DFT results

Ba2KNb3O9 (P-3m1), wavelength: 1000, thickness: 10 | r2SCAN | contrast of the reflectance between polarisations at 1000 nm 0 points